{"compound": "CaMg2Rh2", "space_group": "P4/mbm, tetragonal", "method": "DFT-r2SCAN", "nearest neighbours (Mg–Rh) [Å]": 2.69, "nearest neighbours (Ca–Mg) [Å]": 2.99}
{"compound": "Li2BiPaO6", "space_group": "R-3", "method": "DFT-r2SCAN", "mean Bader basin volume (Li) [Å³]": 3.2, "mean Bader basin volume (Bi) [Å³]": 12.4, "mean Bader basin volume (Pa) [Å³]": 15.8, "mean Bader basin volume (O) [Å³]": 15.1}
{"compound": "Rb5GaBr6", "space_group": "C2/m, monoclinic", "method": "r2SCAN+rVV10", "electron density of states mass [m_e]": 1.3, "effective density of conduction states at 300 K [per cm³]": 3.8e+19, "distance to the next conduction band [eV]": 0.33, "hole mass [m_e]": 7.4, "hole density of states mass [m_e]": 8.5, "effective density of valence states at 300 K [per cm³]": 6.2e+20}
{"compound": "Cs3Te2OF10", "space_group": "I4/mmm", "method": "DFT-r2SCAN", "energy above hull [meV/atom]": 87, "cohesive energy [eV/atom]": 3.57, "density [g/cm³]": 4.00, "formation energy with spin-orbit coupling [eV/atom]": -2.418}
{"compound": "ordered Hf0.5Zr0.5Rh", "space_group": "Cmcm, orthorhombic", "method": "DFT-r2SCAN", "permittivity at 633 nm (ε1)": -0.21, "permittivity at 633 nm (ε2)": 20}
{"compound": "UH4I5", "space_group": "I4", "method": "r2SCAN+rVV10", "field gradient Vzz (H) [×10²¹ V/m²]": 3.26, "field gradient's asymmetry (H)": 0.00, "quadrupole coupling size (H) [MHz]": 0.225, "highest NQR line (H) [MHz]": 0.169}
{"compound": "Hf3Zr3AlBi2", "space_group": "P-62m, hexagonal", "method": "DFT-r2SCAN", "colour CIELAB (L*)": 78, "colour CIELAB (a*)": -2, "colour CIELAB (b*)": 11, "colour CIELAB (C*)": 11}
{"compound": "Rb2Ra2O3", "space_group": "C2/m, monoclinic", "method": "r2SCAN+rVV10 shifted to the HSE06 gap", "calculated onset above band gap [eV]": 0.64, "onset of direct absorption at 10 per μm [eV]": 2.94, "direct absorption at 589 nm [per μm]": 0.00, "efficiency of an ideal solar cell 0.5 μm thick by direct absorption [%]": 10.8}
{"compound": "Hf7Co2As2", "space_group": "Imm2, orthorhombic", "method": "DFT-r2SCAN", "formation energy [eV per atom]": -0.61}
{"compound": "C16H16Cl2O2Sn", "space_group": "Cc, monoclinic", "method": "r2SCAN+rVV10", "electrons per atom (filled shells, C 2p)": 2.9, "band centre from the valence band top (filled shells, C 2p) [eV]": -3.79, "electrons per atom (filled shells, O 2p)": 4.7, "band centre from the valence band top (filled shells, O 2p) [eV]": -3.57, "electrons per atom (filled shells, Cl 3p)": 5.1, "band centre from the valence band top (filled shells, Cl 3p) [eV]": -2.67}
{"compound": "KZnPuCl6", "space_group": "P-31c", "method": "r2SCAN+rVV10", "volume [Å³ per atom]": 28.7}
{"compound": "IrInGe", "space_group": "Pnma, orthorhombic", "method": "DFT-r2SCAN", "electrons per atom (filled shells, Ir 5d)": 8.1, "band centre from the Fermi level (filled shells, Ir 5d) [eV]": -3.27, "electrons per atom (filled shells, In 5s)": 1.1, "band centre from the Fermi level (filled shells, In 5s) [eV]": -6.09, "electrons per atom (filled shells, In 5p)": 1.9, "band centre from the Fermi level (filled shells, In 5p) [eV]": -4.54}